Calculated properties

With DFT-PBEsol, we obtain for a neutral H interstitial defect (H_i) in Au2Pd5V (I4/mmm) (32-atom cell, from the pure elements) (remark: doubtful: it relaxed to a cell whose proportions differ from the given one's by over 8%) an energy of formation of 0.00 eV.
Calculations on a neutral Rh vacancy (V_Rh) in PdRh2Se4 (I41/amd) (28-atom cell, from the pure elements) with DFT-r2SCAN yield an energy of formation of 2.49 eV.
With rev-vdW-DF2, we obtain for a neutral Sr vacancy (site 3 of 4) in Sr6IrRh (Amm2) (24-atom cell, from the pure elements) (remark: doubtful: it includes the strain energy of another functional's geometry) an energy of formation of 1.52 eV.
With DFT-r2SCAN, we obtain for neutral vanadium on the Te site in Cu3S2Te2V (Cmm2) (32-atom cell, from the pure elements) an energy of formation of 4.09 eV.